The (01-12) surface plane of Sc3Cu2Ga (space group P-3m1, No. 164) was studied in r²SCAN, where its E_surf equals 1.5 J m-2. The (110) surface plane of Heusler Co2TiSi was studied in r²SCAN, where its E_surf equals 2.4 J m-2. Within AFQMC on cohesion (with the RPA's size correction), Cu2BeGeS4 (space group I-4, No. 82) is found to have an atomisation energy per atom calculated with AFQMC of 4.038 eV/atom and a fraction of the cohesive energy due to electron correlation of 44 %. Within r²SCAN, CrTiO4 (space group Cmmm, No. 65) is found to have a magnetization M of 0.3 μB per atom. Within r²SCAN, the (310) surface of Ag3Ni4ScO12 (space group Im-3) is found to have an E_surf of 1.6 J m-2. YAgO2 (space group R-3m) was studied in r²SCAN, where its average volume per atom equals 16 Å^3/atom. Within r²SCAN, Nd2(CN2)3 (space group C2/m, No. 12) is found to have a formation energy from the elements of -0.9 eV/atom. Tm2IrGa3 (space group Cm, No. 8) was studied in r²SCAN, where its modulus of rigidity (G) equals 47 GPa and its E equals 121.6 GPa. Within r2SCAN+rVV10, the (510) surface of Hg2Cd2ZnTe5 (space group Cm) is found to have an E_surf of 0.3 J m-2. Within r²SCAN, the (110) surface plane of AlTiTaO6 (space group P42nm, No. 102) is found to have an ionization potential (IP) of 7.8 eV. Within HSE, Li2Ba2Tl (space group C2/c, No. 15) is found to have a calculated electronic band gap of 0.0 eV. MnCr2O8 (space group P-3) was studied in HSE06+D3, where its calculated Eg (direct) equals 3.07 eV, its crystal density equals 3.32 g/cc and its formation energy with respect to competing phases equals 193 meV atom⁻¹. Within r²SCAN, the (011) surface plane of Sc6Ni2Rh (space group Immm, No. 71) (non-spin-polarized) is found to have an E_surf of 1.5 J m-2. K2C3O3N3H (space group Cmcm, No. 63) was studied in r²SCAN, where its modulus of rigidity (G) equals 15 GPa and its E equals 39 GPa. Within r²SCAN, CsBa2Ga2F11 (space group I4/mmm, No. 139) is found to have a magnetization M of 0.0 μB per atom. Ta2Be (space group I4/mcm, No. 140) was studied in r²SCAN, where its average volume per atom equals 15 Å^3/atom. Co2Mn3O8 (space group Pmn21, No. 31) was studied in r2SCAN+U, where its modulus of rigidity (G) equals 68 GPa and its E equals 180 GPa. Zr8Bi (space group I4/mmm) was studied in r²SCAN, where its gravimetric H2 uptake in the first step equals 0.54 %. Within r²SCAN, MgSn2O5 (space group Cmcm) is found to have a modulus of rigidity (G) of 67 GPa and an E of 175 GPa. Within r²SCAN, the (320) surface plane of BeGeN2 (space group Pna21, No. 33) (remark: may be polar) is found to have an E_surf of 2.4 J m-2. Cu2Hg3P10 (space group R3m) was studied in r²SCAN, where its bulk modulus equals 71 GPa. The (131) surface plane of Ti3GeN (space group Cmcm, No. 63) was studied in r²SCAN, where its E_surf equals 2.1 J m-2. Within r²SCAN, B2 ScRu is found to have a crystal density of 7.45 g/cc, a formation energy with respect to competing phases of -34 meV atom⁻¹, a cohesive energy of 5.72 eV/atom and a density of states at the Fermi energy of 0.76 per eV per atom. Experimentally, ScRu (Pm-3m) has a density of 7.4 g/cm³ (B2). Cs3OBr (space group P63/mmc, No. 194) was studied in HSE, where its calculated Eg (direct) equals 3.01 eV. Within AFQMC on cohesion (against r2SCAN), LiAlSe2 (space group Pna21, No. 33) is found to have a cohesive energy correction ΔE_coh from AFQMC of 0.10 eV/atom. Within r2SCAN+rVV10, covellite CuS is found to have a magnetization M of 0.0 μB per atom. Ti5Ni3 (space group R-3m, No. 166) was studied in r2SCAN+rVV10, where its bulk modulus equals 158 GPa. Within r²SCAN, the (411) surface plane of YNiSn3 (space group Pbcm, No. 57) (non-spin-polarized) is found to have a work function Φ of 4.1 eV. Sr3CaS4 (space group Cmmm, No. 65) was studied in HSE, where its calculated Eg (direct) equals 3.41 eV. Within r²SCAN, the (101) surface plane of CaMgPd (space group Pnma, No. 62) is found to have a work function Φ of 2.9 eV. Within r²SCAN, hexagonal YFeO3 (space group P63/mmc, No. 194) is found to have a formation energy from the elements of -2.8 eV/atom. Within r²SCAN, the (120) surface of MnTiO3 (space group Pnma) is found to have an ionization potential (IP) of 5.6 eV.